Computed values

Crystal & Space group & System & Functional & Remark & Result \\
\hline
tetragonal SrAgSi₃ (strontium silver silicide) & I4mm, tetragonal & under biaxial strain of +1.2% in the (110) plane & PBEsol+D3(BJ) & - & DOS within ~0.2 eV of E_F 0.226 states/eV per atom; E_strained − E_unstrained 2.273 meV per atom; mean in-plane normal stress in the tension-positive convention 1.611 GPa \\
tetragonal InGa₂ intermetallic & I4/mmm, tetragonal & in the unit cell of InSn₂ & DFT-PBEsol & doubtful: it relaxed to a cell whose proportions differ from the given one's by over 8% & DOS within ~0.2 eV of E_F 0.542 states/eV per atom; mean magnitude of the group velocity on the Fermi surface 8.753 10⁵ m/s; direction-averaged ω_p 8.427 eV; in-plane Drude plasma frequency 8.918 eV; Drude ħω_p (c-axis component) 7.348 eV; direction-averaged resistivity scaling figure of merit (ρ_0λ) 8.552 10⁻¹⁶ Ω m² \\
tetragonal ReInAl₂ intermetallic & I4/mmm, tetragonal & in the unit cell of MnInAl₂ & PBEsol+SOC & - & DOS within ~0.2 eV of E_F 0.589 states/eV per atom \\
orthorhombic La₂CuSi (lanthanum copper silicide) & Pmmm, orthorhombic & in the unit cell of La₂AgSi & WC & - & DOS within ~0.2 eV of E_F 0.825 states/eV per atom; mean magnitude of the group velocity on the Fermi surface 3.136 10⁵ m/s \\
CaIrSn & P4/nmm & +3% biaxial strain in the (001) plane & DFT-HSE06 & - & DOS within ~0.2 eV of E_F 0.386 states/eV per atom; E_strained − E_unstrained 22.55 meV per atom; mean in-plane normal stress in the tension-positive convention 4.954 GPa \\
hexagonal SrPt₂Ag₃ intermetallic & P6/mmm, hexagonal & - & DFT-HSE06 & - & DOS within ~0.2 eV of E_F 0.217 states/eV per atom \\
orthorhombic CuIr₃ intermetallic & Cmmm, orthorhombic & -2.4% [100] uniaxial strain & DFT-PBEsol & - & DOS within ~0.2 eV of E_F 1.433 states/eV per atom; mean magnitude of the group velocity on the Fermi surface 3.445 10⁵ m/s; E_strained − E_unstrained 9.274 meV per atom; uniaxial tensile stress (negative in compression) -9.825 GPa \\
orthorhombic Nb₂Pd₃ intermetallic & Immm, orthorhombic & +3% [010] uniaxial strain & OFR2 & - & DOS within ~0.2 eV of E_F 0.740 states/eV per atom \\